DFT results

crystal & symmetry & system & theory & remark & result \\
\hline
La2O3 (amorphous) & - & reaction La-O + H2 → La-H + H-O of one molecule with one La-O bond, at a typical 2.41 Å bond making La–O–La angles of 104° and 122°, target La bonded to 7 O, leaving O to 3 La & rev-vdW-DF2 on r2SCAN+rVV10 geometries & barely checked against measurements; a learned potential made the glass; other bonds change too; probably about 0.2 eV too low, to judge by coupled cluster on molecules; the search is unsure in glasses with a metal; the attacked bond doesn't fully break; includes a lasting rearrangement of the glass; the product is barely a minimum & transition-state energy (relative to the free gas and the empty glass) 1.04 eV \\
a-SiBCN containing 8 at.% H (Si28B24N54C8H10 cell) & - & reaction Si-N + CH3OH → Si-OCH3 + H-N of one molecule with one Si-N bond, at a typical 1.79 Å bond making Si–N–Si angles of 114° and 132°, target Si bonded to 4 N, leaving N to 3 Si & r2SCAN+rVV10 & the glass is a bond-switching model; this glass's gap and easiest reactions may be those of defects & computed gap of the cell at Γ (before the molecule comes) 2.67 eV; computed gap of the cell at Γ (with the molecule beside it, before it reacts) 2.66 eV \\
a single Al adatom on Pt(111) under 3% of biaxial compression & - & - & GGA-PBEsol & the same calculation in r2SCAN+rVV10 missed its lab check on metal adatoms; probably depends on the cell's size & adsorption energy from the free atom (negative if bound) -5.078 eV \\
second transition state in the aqueous cleavage of the P-O bond of PO(OH)2-OPO(OH)2 (a cluster model of phosphosilicate glass) by H3PO4 & - & 3 further explicit waters, etchant at 1 mol/L, associative path; at this point: P-O breaks and H transfer & ωB97M-V/SMD//B3LYP-D4 & - & P-O Wiberg bond order (bond to the leaving group) 0.31; intrinsic atomic orbital charge on the central P 2.25 e; intrinsic atomic orbital charge on the leaving O -1.02 e \\
vacuum-separated ZrO2 (-111) slab containing 6 cation layers and constructed from the monoclinic structure (space group P21/c) & - & unpassivated, 44 Å² cell containing 1 Ca_Zr and 1 oxygen vacancy, dopants in the first cation layer at the surface & r2SCAN+rVV10 & not checked against measurements & solution energy (taking up rock-salt CaO and giving off monoclinic ZrO2) -0.557 eV per Ca; change on doping in the vacuum-level step (face near the dopants minus far face) -0.83 eV \\
Si-I & - & gold at a substitutional site neighboring a manganese interstitial defect, charge -1, spin 5/2, about C3v symmetry, nucleus: Si with 4 Si at 2.36 Å, 4.51 Å from the atom with the most spin, mean of 3 alike & DD-PBE0 on HSE06 geometries & sensitive to the k-mesh; the isotropic part lacks core polarization & isotropic ²⁹Si hyperfine coupling a -2.32 MHz; axial ²⁹Si hyperfine coupling b (A∥ = a + 2b) -0.20 MHz \\
Si–N bond cleavage in Si(CH3)3-NHSiH3 (a cluster model of SiCN) by H2PO4⁻ in aqueous solution & - & 3 more waters included explicitly, 1 mol dm⁻³ etchant, proceeds directly with no adduct & r2SCAN-D4/SMD//B3LYP-D4 & this method missed its lab check; the change with temperature is unreliable; ωB97M-V's Si-N barriers are far below those from measured etch rates & log10 of the Eyring rate per bond in s⁻¹ (80 °C, 1 mol/L of etchant) -1.3; log10 of the Eyring rate per bond in s⁻¹ (160 °C, 1 mol/L of etchant) -0.4 \\
CN4Si2 & Aea2 & platinum interstitial defect & DD-RSH-CAM & a lower state may be missing; a charge may not be stable; a further charge may be stable; the carriers may be the host's own; this method missed its lab check & highest stable charge 3 e \\